Simulation summary

Formula; Space group; System; Functional; Remark; Result
the aqueous oxidation of the Si-H bond of SiH2(SiH3)-H (a cluster model of silicon) by H2O2 with F⁻; -; 3 further explicit waters, etchant at 1 mol/L, its parts already together, multistep oxidation; ωB97M-V/SMD//B3LYP-D4; "this method missed its lab check; the change with temperature is unreliable"; "Gibbs free energy barrier at 80 °C (largest rise from the reactants or any preceding minimum) 134.0 kJ/mol; log10 of the Eyring rate constant per bond (s⁻¹) at 80 °C and 1 M preassociated etchant -6.9"
transition state for the insertion reaction SiCl4 + SiHCl → SiHCl2SiCl3 in the gas phase; -; reaction path with spin multiplicity 1; ωB97X-D3(BJ); -; "length of the breaking Si–Cl bond 2.13 Å; Mayer bond index of the breaking Si···Cl bond 0.92; forming Si–Si bond length 2.67 Å; forming-bond Si-Si bond order (Mayer) 0.49; bond-forming Si···Cl distance 2.49 Å; MBO of the forming Si–Cl bond 0.46"
atomic H adsorbed on Al-terminated γ-TiAl(110) precovered with 4.4 Al(CH3) per nm²; -; slab cell with a surface area of 1.37 nm²; optB88-vdW//rev-vdW-DF2; the same calculation in rev-vdW-DF2 missed its lab check on clean surfaces; "reaction energy of formation from gaseous H2 0.02 eV; E_ads − E_ads(clean surface), positive if weaker 0.57 eV"
3C-SiC; -; Ga incorporated on the C sublattice, q = +1, 2 unpaired spins; PBEsol; "rough, as its electronic state depends on the k-points; sensitive to a small gap between the defect's levels"; force constant k of the Ga–Si stretch (4 nearest Si atoms) 11.7 eV/Å²
Ir(CH2CH)(C2H4)(acac) adsorbed on Ir(100); -; acac: acetylacetonate; rev-vdW-DF2; this method missed its lab check; reaction energy to form it from solid iridium and gaseous CH4, H2O and H2 6.31 eV
diamond-cubic Ge; Fd-3m; N on Ge's site next to Sn on Ge's site, at the measured lattice, charge 0, C3v symmetry, local vibrational mode: the 2nd highest of 2, 2-fold degenerate; RPBE; -; harmonic frequency calculated in the 64-atom host supercell with one k-point 374 cm-1
a-Al2O3 surface, F surface density 7.2 nm⁻²; -; ligand transfer F* + In(CH3)3 → CH3* + InF(CH3)2, which hands CH3 to a top Al atom (originally bonded to 2 O and 2 F), 1.11 nm² slab cell; r²SCAN+rVV10; "one patch of a glass that a learned potential made; the surface is metastable, as it has a lower form"; C-Al distance of the newly formed bond in the product 1.92 Å
the reaction Mo(N(CH3)2)(NH2)* → Mo(N(CH3)2)(NH)* + H* on β-Mo2N(001); -; -; non-spin-polarized r²SCAN+rVV10//rev-vdW-DF2 in VASP; "the same calculation in rev-vdW-DF2 missed its lab check; these minima needn't be the lowest"; "forward reaction barrier relative to the local minimum directly before the TS 1.169 eV; reverse E_a from the product-side minimum next to the TS 1.262 eV"
monoclinic HfO2(001) film on an amorphous SiO2 substrate; -; "O atom (bonded to 2 Si at 1.57 to 1.76 Å with an angle of 133°; 2.3 Å from the defect's centre; 5.0 Å into the amorphous SiO2 from the interface) at interstitial H (charge -1; 4.7 Å into the amorphous SiO2 from the interface) in a stack"; r²SCAN ΔSCF on HSE06 geometries; "atoms' shifts narrowly missed their lab check; one small model of the interface; includes this model's interface dipole"; O 1s BE shift vs. the mean BE inside defect-free m-HfO2 -0.87 eV
elementary step CH2CCHCHCHCCH* + * → CHCCHCHCHCCH* + H* on Rh(100); -; -; optB88-vdW//rev-vdW-DF2; not checked against measurements; Δ_rE for separately adsorbed species -0.38 eV
Si(111) terminated with one H per outermost Si atom; -; etch step (*Si)3SiBr + Br(g) → (*Si)2SiBr2 + *Si• (Br• breaking the Si-Si back bond), 1.15 nm² slab cell; HSE06-D3(BJ)//r²SCAN+rVV10; "this method missed its lab check on barriers; a barrierless path may exist; its electronic state is in doubt; semilocal DFT tends to lower or remove radicals' barriers; the etchant has already bound at the start; the saddle may be that of another motion; without the halogen atom's spin-orbit coupling"; transition-state energy relative to the separated reactants -0.18 eV
Ge4SeS3; P-1, triclinic; Cl incorporated on the S sublattice, ordered alloy phase, 2i site with 3 Ge in the first coordination shell, ⟨d⟩ = 2.44 Å, atoms exchanged with pure-element reservoirs; r²SCAN+rVV10 with HSE06 band edges; not checked against measurements; "midgap formation energy 0.01 eV; thermodynamically stable charge state at E_F = E_VBM + E_g/2 1 e"
beta-Ga2O3; -; Ga-site vacancy next to Zr incorporated on the Ga sublattice, on Ga bonded to 4 O at 1.84 Å on average and Ga bonded to 4 O at 1.84 Å on average, magnetization 1 μB per cell at charge -1 and 0 μB per cell at charge -2, not the lowest-energy form at charge -1; r2SCAN; "it has rearranged away from the named sites; one charge is never the lowest (negative U); such values missed their lab check"; "effective phonon frequency ħΩ for charge state -1 in the -1/-2 configuration coordinate diagram 28 meV; E_rel (q = -2, from the q = -1 geometry) 1.11 eV; Huang–Rhys factor S for relaxation in charge state -2 from the geometry of charge state -1 27; effective phonon frequency ħΩ for charge state -2 in the -1/-2 configuration coordinate diagram 36 meV; FWHM at 0 K of the luminescence from electron capture by a centre of charge -1 0.56 eV"
protonolysis reaction Pt(CH3)2(CO)2(g) + CH3OH(g) → Pt(CH3O)(CH3)(CO)2(g) + CH4(g); -; -; ωB97X-D3(BJ); -; "activation entropy at 298 K and 1 bar relative to the separated reactants on the singlet surface -171.5 J/(mol K); ZPE(TS) − ΣZPE(isolated reactants) for the singlet path -9.1 kJ/mol"
α-cristobalite SiO2(101) surface with 4.9 single silanol groups per nm²; -; "band of the rock of CH3 bonded to N (the 3rd highest in wavenumber of 4 such; 2 modes per cell) at the reacting site after the step Hf-O-H* + SiH(NMe2)3 → Hf-O-SiH(NMe2)2* + HNMe2 (earlier: HfCl4 binds at O-H and loses Cl as HCl, then H2O replaces the grafted group's Cl with OH, releasing HCl (three times)), 1.6 nm² per periodic cell"; PBEsol; "such values missed their lab check in r2SCAN+rVV10; the product may have lower forms"; mean harmonic wavenumber weighted by IR intensity 1119 cm-1
amorphous In-Ga-Zn oxide (In:Ga:Zn = 2:1:3); -; "Ga atom (neighbours O at 1.81, 1.82, 1.83 and 2.00 Å; nearest metal In at 2.96 Å; 2.51 Å from the defect) at interstitial H (charge +1; as a hydroxyl; nearest metals Zn at 2.3 Å, Ga at 2.5 Å, Ga at 2.6 Å, In at 2.6 Å and In at 2.9 Å)"; r²SCAN ΔSCF; "not checked against measurements; a learned potential made the glass; without the cell's charged background, about 0.2 eV higher per unit of positive charge"; core-electron binding energy shift ΔCEBE of Ga 2p from the Ga mean in the defect-free film -0.16 eV
Zr; P63/mmc, hexagonal; vacancy-assisted Pd migration, occupying the Zr lattice site, associated with a missing Zr atom; PBEsol on r²SCAN geometries; the same calculation in r2SCAN missed its lab check on differences between solutes; "Q with thermal equilibrium vacancies 2.93 eV; Q at fixed vacancy concentration 0.75 eV"
a-In-Zn-O (cation ratio In:Zn = 1:2); -; "Zn atom (neighbours O at 1.94, 1.96 and 2.01 Å; H at 1.66 Å; nearest metal Zn at 2.58 Å; 1.66 Å from the defect) at interstitial H (charge -1; as H on metal; nearest metals Zn at 1.7 Å, Zn at 1.7 Å, Zn at 2.6 Å, Zn at 2.7 Å and Zn at 2.9 Å)"; HSE06 on r²SCAN geometries; "such values missed their lab check; a learned potential made the glass; usually not the lowest form at this charge; includes a lasting rearrangement of the glass"; "C_Q (e²qQ/h) of ⁶⁷Zn 19.1 MHz; EFG asymmetry parameter η 0.68"
the reaction SiH4* + I* → SiH3* + HI* on Si-terminated tetragonal MoSi2(112) precovered with 5.6 I per nm²; -; 1.24 nm² cell; harmonic transition-state theory on RPBE//rev-vdW-DF2; "the surface itself rearranges; the search may have missed a lower arrangement of the layer"; log10 of the reverse rate constant in s⁻¹ at 300 °C, per site at unit coverages -1.2
clean Ru(0001) surface; -; band of the rock of CH3 bonded to three Ru (4 modes per cell) at the reacting site before the step AlMe2* → AlMe* + Me* (earlier: AlMe3 monomer dissociates at its bond to Me), 1.0 nm² per periodic cell; PBEsol; "not checked against measurements; one Me had left the Al atom beforehand, which the equation doesn't show; other bonds also changed, which the equation doesn't show"; out-of-plane IR intensity per cell 0.1 km/mol
wurtzite AlN; P63mc; Sc on Al's site next to a vacancy of Al, net spin 2 μB at charge +1 and 3 μB at charge 0, in a metastable form at charge 0; r2SCAN; "the spin is unsure; may be a broken-symmetry spin state; the pair isn't bound at some charges"; "mass-weighted atomic displacement between the relaxed +1 and 0 charge states 0.95 amu^½ Å; maximum ionic displacement between the +1 and 0 charge states 0.10 Å"
hydroxylated monoclinic HfO2(-111), with 2.3 terminal OH, 2.3 bridging OH and 2.3 H2O per nm²; -; "O atom (bonded to C, and to Hf of the surface; accepting an H bond from O) of intact adsorbed acetylacetone (enol), coverage 0.76 per nm²"; HSE06 ΔSCF on r²SCAN+rVV10 geometries; "not checked against measurements; at best metastable, as a reacted form is lower"; O 1s binding energy shift relative to O bonded to C in gas-phase acetylacetone 0.21 eV
aqueous cleavage of the Si-H bond of Si(OH)-H on an edge of a ten-atom cage cut from silicon and capped with H, as on a (100) face (a cluster model of silicon) by water (helped by NH3); -; associative attack at 1 molar etchant, with 3 more water molecules included explicitly; ωB97M-V/SMD//B3LYP-D4; "this method missed its lab check; rough, as its top isn't a saddle"; "gas-phase electronic component of the free-energy barrier at 25 °C 26.2 kJ/mol; continuum solvation contribution to ΔG‡ at 25 °C -14.9 kJ/mol; contribution of the zero-point energy change to the free energy of activation at 25 °C 1.6 kJ/mol; thermal enthalpy contribution to the Gibbs free energy of activation at 25 °C -3.2 kJ/mol; -TΔS term in the Gibbs free energy barrier at 25 °C 64.4 kJ/mol"
vacuum-separated ZrO2 (001) slab containing 6 cation planes and constructed from the non-centrosymmetric orthorhombic structure (space group Pca2_1); -; polar c axis, 1 HCl adsorbed on each surface per 27 Å² cell, surfaces labeled by the as-cut polarization; one-shot HSE06 on r²SCAN+rVV10 orbitals and geometries; "not checked against measurements; the film left that phase as it relaxed, and what it became depends on the search"; "surface excess energy per unit area relative to the parent crystal and gaseous HCl at 0 K, averaged over both sides 0.214 J m-2; relative energy (references: bulk monoclinic P21/c and free HCl, 0 K) 121.8 meV per cation"